Formula  Symmetry  Theory  Result  lab value
omega-Fe  P6/mmm  DFT (r2SCAN)  saturation magnetization 2.67 T; spin polarization P at the Fermi energy -59 %  Fe (Im-3m): saturation magnetisation = 2.2 T (99% Fe)
ordered PuI0.5Cl1.5  No. 12  r²SCAN+U  saturation magnetization 0.60 T  -
Y2Fe5B4  No. 69  DFT (r2SCAN)  saturation magnetization 0.45 T; spin polarization P at the Fermi energy -12 %  -
Zr2Mn3  No. 43  DFT (r2SCAN)  saturation magnetization 1.05 T; spin polarization P at the Fermi energy 6 %  -
YMg3Co8  R3m  DFT (r2SCAN)  saturation magnetization 0.85 T; spin polarization P at the Fermi energy -62 %  -
Ba8Ga2Ge  C2/m  DFT (r2SCAN)  saturation magnetization 0.047 T; spin polarization P at the Fermi energy 72 %  -
CoPt2  No. 63  DFT (r2SCAN)  saturation magnetization 0.80 T; spin polarization P at the Fermi energy -67 %  -
ZnPaBr6  No. 12  r²SCAN+rVV10  saturation magnetization 0.047 T  -
BaMnFeP2  No. 119  DFT (r2SCAN)  saturation magnetization 0.11 T; spin polarization P at the Fermi energy 88 %  -
K3Ce3US8  R-3m  r²SCAN+rVV10  saturation magnetization 0.13 T  -
NaNp2F8  No. 2  r²SCAN+U  saturation magnetization 0.53 T; spin polarization P at the Fermi energy 100 %  -
Sc4CoAg  No. 216  DFT (r2SCAN)  saturation magnetization 0.015 T; spin polarization P at the Fermi energy -3 %  -